Simulation summary

PBEsol+DMFT run on MoO2 in Pa-3 finished: maximum long-time d-shell magnetic moment in the paramagnetic phase = 1.525 μB, highest instantaneous on-site magnetic moment of the d electrons = 2.104 μB, mass enhancement m*/m = 4.040
vdW-DF3-opt1 run on Tl2TeCl4I2 in I4/m finished: modulus of rigidity (Hill average) = 8.32 GPa, Young's modulus (Voigt–Reuss–Hill average) = 21.78 GPa, c11 = 32.07 GPa, c12 = 6.77 GPa, c13 = 14.47 GPa
r2SCAN run on Ti4HfSiN2 in P-6m2 finished: length of lattice vector a = 3.006 Å, lattice constant c = 13.80 Å, density = 6.552 g/cm³, mean nearest-neighbour distance = 2.274 Å
HSE06 run on USiS in P4/nmm finished: magnetic moment = 0.67 μB per atom
PBEsol run on Mg3VNi4 in R-3m, uniaxial ε_[11-20] = -2.4%, ε⊥ = 0 finished: electronic density of states near the Fermi level (within about 0.2 eV) = 0.795 states/eV per atom, total energy per atom referenced to zero strain = 5.098 meV per atom, applied uniaxial stress (σ > 0 for tension) = -5.253 GPa
r2SCAN+D3(BJ) run on AsOF in Cc, (100) in-plane biaxial strain of +2% finished: V/N = 16.8 Å³/atom
GW (G0W0@r2SCAN) run on Ga6P4SbAs in C222 finished: theoretical bandgap energy = 1.63 eV
r2SCAN run on BaHfS3 in R-3 finished: ΔEf = -2.09 eV/atom